Simulation summary

compound, symmetry, case, theory, remark, result
MgZrRuIn, "P4mm, tetragonal", uniaxial strain ∥ [110]: -1.5%, PET-MAD-S 1.6 (machine-learned potential), -, strain-induced change in total energy 1.817 meV atom⁻¹; σ_uniaxial (tensile > 0) -1.885 GPa
zinc-blende HfC, F-43m, "+2.4% uniaxial strain along [111], other dimensions held", SevenNet-l3i5+D3(BJ) (machine-learned potential), -, strain-induced change in total energy 6.573 meV atom⁻¹; σ_uniaxial (tensile > 0) 5.513 GPa
orthorhombic Ag3Sn, -, +0.75% biaxial strain parallel to (001), PET-OMAD-S (machine-learned potential), -, strain-induced change in total energy 0.537 meV atom⁻¹; mean in-plane stress (negative in compression) 0.536 GPa
boron nitride (BN), "F-43m, cubic", -2% biaxial strain parallel to (001), MACE-MPA-0 (machine-learned potential), -, strain-induced change in total energy 11.07 meV atom⁻¹; mean in-plane stress (negative in compression) -14.73 GPa
PtCu2, "C2/m, monoclinic", +3% biaxial strain parallel to (001), MEAM (force field), -, strain-induced change in total energy 14.85 meV atom⁻¹; mean in-plane stress (negative in compression) 5.968 GPa
calcite-type strontium carbonate, "R-3c, rhombohedral", "+3% uniaxial deformation along [1-100], cell otherwise fixed", DFT (PBEsol), -, strain-induced change in total energy 4.116 meV atom⁻¹; σ_uniaxial (tensile > 0) 3.402 GPa
FeNiSi2, "P21, monoclinic", -4.5% biaxial strain parallel to (001), DFT-LDA, -, strain-induced change in total energy 63.31 meV atom⁻¹; mean in-plane stress (negative in compression) -22.44 GPa
Cd4Se3Te, "P3m1, trigonal", uniaxial strain ∥ [0001]: +1.5%, r2SCAN meta-GGA, -, strain-induced change in total energy 1.208 meV atom⁻¹; σ_uniaxial (tensile > 0) 0.861 GPa
NbW2MoS8, "Imm2, orthorhombic", uniaxial strain ∥ [001]: -1.5%, PBE+D3(BJ), -, strain-induced change in total energy 2.823 meV atom⁻¹; σ_uniaxial (tensile > 0) -3.324 GPa
Zn3V2O8, Cmce, "+2.4% biaxial strain in the (100) plane, other dimensions held", DFT (PBE), -, strain-induced change in total energy 10.33 meV atom⁻¹; mean in-plane stress (negative in compression) 6.097 GPa
cubic SrTiO3, Pm-3m, -1.6% biaxial strain in the (001) plane, rigid-ion Morse (force field), -, strain-induced change in total energy 5.217 meV atom⁻¹; mean in-plane stress (negative in compression) -4.444 GPa
Fe7CoPdNi5, P4mm, -1.5% biaxial strain in the (001) plane, MACE-MPA-0 (machine-learned potential), -, strain-induced change in total energy 3.750 meV atom⁻¹; mean in-plane stress (negative in compression) -3.584 GPa
MgZn2Te3, P-4m2, +4.5% shear strain between [100] and [001], PET-MAD-S 1.6 (machine-learned potential), -, strain-induced change in total energy 4.882 meV atom⁻¹; shearing stress 1.135 GPa
BaSrP4O12, "P2/m, monoclinic", "+0.75% shear, axes [100] and [010]", PET-OMat-S (machine-learned potential), -, strain-induced change in total energy 0.219 meV atom⁻¹; shearing stress 0.839 GPa
HgZnTe2, "R3m, rhombohedral", +3% biaxial strain parallel to (0001), rev-vdW-DF2, -, strain-induced change in total energy 12.97 meV atom⁻¹; mean in-plane stress (negative in compression) 1.987 GPa
Sn2GeSi, "Pmm2, orthorhombic", "-2.25% uniaxial deformation along [100], cell otherwise fixed", GFN1-xTB (tight binding), -, strain-induced change in total energy 4.532 meV atom⁻¹; σ_uniaxial (tensile > 0) -2.200 GPa
CdHgSe2, R3m, -3% biaxial strain in the (0001) plane, DFT-LDA, -, strain-induced change in total energy 13.02 meV atom⁻¹; mean in-plane stress (negative in compression) -2.448 GPa
L12 NiPt3, -, "biaxially strained by -3.6% in the (110) plane, cell otherwise fixed", DFT (PBE), doubtful, strain-induced change in total energy 73.72 meV atom⁻¹; mean in-plane stress (negative in compression) -23.93 GPa
SnGeSe4, "P2/m, monoclinic", +3% biaxial strain parallel to (100), DFT-LDA, doubtful, strain-induced change in total energy 11.04 meV atom⁻¹
InGa6Sb7, "Imm2, orthorhombic", "+1.5% uniaxial deformation along [010], cell otherwise fixed", DFT (PBEsol), -, strain-induced change in total energy 1.771 meV atom⁻¹; σ_uniaxial (tensile > 0) 1.377 GPa
Co2Pd3Si10, "I4/mmm, tetragonal", +1.6% biaxial strain parallel to (001), MACE-MPA-0 (machine-learned potential), -, strain-induced change in total energy 2.356 meV atom⁻¹; mean in-plane stress (negative in compression) 1.634 GPa
TiMo, "C2/m, monoclinic", uniaxial strain ∥ [001]: +2.25%, EAM (force field), -, strain-induced change in total energy 2.923 meV atom⁻¹; σ_uniaxial (tensile > 0) 2.370 GPa
CuAu-type InGaP2, -, uniaxial strain ∥ [110]: +0.75%, PET-OMat-S (machine-learned potential), -, strain-induced change in total energy 0.304 meV atom⁻¹; σ_uniaxial (tensile > 0) 0.533 GPa
Pb2HfTiO6, "Pmm2, orthorhombic", +0.5% biaxial strain parallel to (100), DFT (PBEsol), -, strain-induced change in total energy 0.356 meV atom⁻¹; mean in-plane stress (negative in compression) 1.126 GPa
Au5Sb, "R32, rhombohedral", "biaxially strained by +1.6% in the (0001) plane, cell otherwise fixed", DFT (PBEsol), doubtful, strain-induced change in total energy 7.349 meV atom⁻¹
MnCoPtPd, "Pmm2, orthorhombic", uniaxial strain ∥ [100]: -1%, PET-OMat-S (machine-learned potential), -, strain-induced change in total energy 0.881 meV atom⁻¹; σ_uniaxial (tensile > 0) -2.017 GPa
Heusler TiFe2Sn, -, -0.5% biaxial strain parallel to (001), DFT (PBEsol), -, strain-induced change in total energy 1.048 meV atom⁻¹; mean in-plane stress (negative in compression) -1.997 GPa
molybdenum trioxide (MoO3), "Cmcm, orthorhombic", uniaxial strain ∥ [001]: -2.4%, rev-vdW-DF2, -, strain-induced change in total energy 5.719 meV atom⁻¹; σ_uniaxial (tensile > 0) -5.844 GPa
Cs6OBr4, "R-3c, rhombohedral", "biaxially strained by +1.6% in the (0001) plane, cell otherwise fixed", PET-OMAD-S (machine-learned potential), -, strain-induced change in total energy 1.554 meV atom⁻¹; mean in-plane stress (negative in compression) 0.356 GPa
Ga2AlAs3, Imm2, -1% biaxial strain in the (001) plane, PET-OMAD-S+D3(BJ) (machine-learned potential), -, strain-induced change in total energy 1.384 meV atom⁻¹; mean in-plane stress (negative in compression) -1.016 GPa
SnGeSb4Te8, "Cm, monoclinic", uniaxial strain ∥ [001]: -2%, DFT (PBE), -, strain-induced change in total energy 3.091 meV atom⁻¹; σ_uniaxial (tensile > 0) -1.554 GPa
gamma-tellurium dioxide, -, -1.5% biaxial strain parallel to (001), DFT (PBE), -, strain-induced change in total energy 1.276 meV atom⁻¹; mean in-plane stress (negative in compression) -0.611 GPa